First-principles data

* MoVS$_3$Se (Cm), sheet, thickness of 2 layers: r2SCAN+D3(BJ) cleavage energy E$_{cl}$ 0.51 J/m2
* ordered HfS$_{0.5}$Se$_{1.5}$, substitutional Te impurity at the Se site (site 1 of 3) in a sheet, 1/18 substitution: HLE17 calculated widest DOS gap near the Fermi level E$_F$ 0.972 eV, calculated E$_{LUMO}$ − E$_{HOMO}$ 0.972 eV
* Zr$_4$Co$_7$Ge$_6$ (Im$\bar{3}$m): LDA DOS within ~0.4 eV of E$_F$ 0.566 states/eV per atom
* TiCo (Pnma), (100) face, film thickness 7.8 Å: r2SCAN E$_{surf}$ 2.48 J/m2